Crystal	Space group	Case	Method	Result
tetragonal MoTi4	I4/m	+0.5% uniaxial strain along [100]	GGA-PBEsol	density of states within about 0.2 eV of the Fermi energy 1.550 states/eV per atom; strain energy per atom 0.082 meV atom⁻¹; uniaxial stress (tension positive) 0.546 GPa
monoclinic Ni4PtFe	C2/m	-	OFR2	density of states within about 0.2 eV of the Fermi energy 0.760 states/eV per atom; spin polarisation of the electronic states near the Fermi level -56.74 %; largest on-site spin moment 2.931 μ_B
trigonal Sn2TiIn3N2	P3m1	-	r2SCAN meta-GGA	density of states within about 0.2 eV of the Fermi energy 0.396 states/eV per atom
hexagonal Cu6PdGe	P-6m2	-	r2SCAN meta-GGA	density of states within about 0.2 eV of the Fermi energy 0.290 states/eV per atom
hexagonal GaNiTi4N2	P-6m2	-1.5% uniaxial strain along [1-100]	GGA-PBEsol	density of states within about 0.2 eV of the Fermi energy 0.697 states/eV per atom; strain energy per atom 2.295 meV atom⁻¹; uniaxial stress (tension positive) -3.860 GPa
Sc2InTe	R-3m	-	GGA-PBEsol	density of states within about 0.2 eV of the Fermi energy 0.500 states/eV per atom; mean magnitude of the group velocity on the Fermi surface 4.191 10⁵ m/s; shear modulus (VRH average) 29.54 GPa; isotropic Young's modulus in the Voigt–Reuss–Hill (VRH) scheme 77.14 GPa; single-crystal elastic constant C11 101.2 GPa; single-crystal elastic constant C12 33.49 GPa
Zr2PdSi2	Immm	+1% uniaxial strain along [010]	optB88-vdW	density of states within about 0.2 eV of the Fermi energy 0.676 states/eV per atom
Zr2InB	R-3m	-	TASK	density of states within about 0.2 eV of the Fermi energy 0.461 states/eV per atom; mean magnitude of the group velocity on the Fermi surface 5.330 10⁵ m/s
delta-TaN	Fm-3m	at 7.5 GPa	OFR2	density of states within about 0.2 eV of the Fermi energy 0.404 states/eV per atom; mean magnitude of the group velocity on the Fermi surface 9.993 10⁵ m/s
orthorhombic Al3CoTi2	Cmmm	-	PBEsol+SOC	density of states within about 0.2 eV of the Fermi energy 0.890 states/eV per atom; largest on-site spin moment 0.784 μ_B; maximum absolute site-resolved orbital moment m_orb 0.058 μ_B
hexagonal TiCsI3	P63/mmc	+2% biaxial strain in the (10-10) plane	DFT-LDA	density of states within about 0.2 eV of the Fermi energy 0.888 states/eV per atom; spin polarisation of the electronic states near the Fermi level 84.16 %; largest on-site spin moment 1.204 μ_B
orthorhombic InAu4	Imma	-	HSE06 hybrid DFT	density of states within about 0.2 eV of the Fermi energy 0.257 states/eV per atom